Computed values

LAK on r2SCAN geometries predicts that an O atom (bonded to 4 In; 3.58 Å from the defect) at an O vacancy (charge 0; the missing O was bonded to 2 In and 1 Ga; nearest metals In at 1.7 Å, Ga at 1.9 Å, In at 2.4 Å, In at 3.4 Å and In at 3.4 Å) in a-InGaO (In:Ga = 2:1) (remark: such values missed their lab check; a learned potential made the glass; it may ionize in a larger cell) has a ¹⁷O quadrupolar coupling constant C_Q of 2.63 MHz.
rev-vdW-DF2 predicts that the sublimation 1/2 Cd2(C7H14NS2)4(s) → CdC14H28N2S4(g) (C7H14NS2 has SMILES CC(C)N(C(=S)[S-])C(C)C) (crystalline molecular solid, P21/c symmetry, primitive-cell Z = 2) (remark: this method missed its lab check on differences between like compounds) has a ΔZPE of sublimation of -2.7 kJ mol⁻¹.
rev-vdW-DF2//r2SCAN+rVV10 predicts that the reaction O-Cu(acac)* + N2H4 → O-Cu(NHNH2)* + Hacac (co-reactant's ligand exchange; following O-H* + Cu(acac)2 → O-Cu(acac)* + Hacac; the grafted Cu is bonded to one O of the surface) on silanol-terminated SiO2(101) in the α-cristobalite structure, αOH = 4.9 OH/nm² (single silanols only) (periodic surface cell, 1.63 nm²) (remark: not checked against measurements) has a binding energy before reaction (negative if bound) of -1.23 eV, a ΔE_rxn from the separated reactants to the separated products of 0.04 eV, an E_rxn at the most stable site found (separated products vs. separated reactants) of -0.05 eV, an E(adsorbed products) − E(separated reactants), before desorption of -0.05 eV and a desorption energy of the volatile product of 0.10 eV.
DFT (r2SCAN) gives cleavage fracture on (101) planes in Si2Zr (space group Cmcm) (C49 structure, axes c < a < b, cut through an atomic plane whose atoms are split between the two faces, Si outermost on one face and Zr and Si on the other) (remark: not checked against measurements; may depend on the slab's thickness) a work of cleavage into two relaxed (1×1) surfaces of 3.30 J/m2.
PBEsol (partly with r2SCAN force constants) + T-matrix gives Co on Si's site in 4H-SiC (space group P63mc) (4H polytype, hexagonal (h) Si site, charge +1) (remark: not checked against measurements; the defect's scattering is probably a little low; a charged defect's resonance can depend on the cell's size; from a small supercell, whose images affect the defect strongly) a lowest resonant phonon-scattering frequency, sharp or broad, from the scattering phase shifts of 6.5 THz.
TASK gives near-interface oxygen vacancy in a-Al2O3/a-SiO2 (within a-Al2O3, 3.2 Å beyond interface 2, first shell of 3 Al) (remark: one site in one model; the glass itself may hold the carrier; the same calculation in HSE06 missed its lab check) an ε(0/-1) − E_VBM, a-Al2O3 of 5.42 eV.
PBEsol + Kubo-Greenwood gives amorphous W72Si18C10 (melt-quenched, atoms at rest) (remark: the same calculation in r2SCAN missed its lab check on glasses; a learned potential made the glass) a zero-temperature resistivity of 155 μΩ·cm.
r2SCAN+rVV10//rev-vdW-DF2 predicts that atomic H adsorbed on Si-terminated NiSi2(111) precovered with 13.0 Si per nm² (1.15 nm² cell) (remark: the same calculation in rev-vdW-DF2 missed its lab check on clean surfaces) has a formation energy E_f with respect to gaseous H2 of -0.36 eV and an adsorption energy relative to that on the clean surface (positive = destabilized) of 0.05 eV.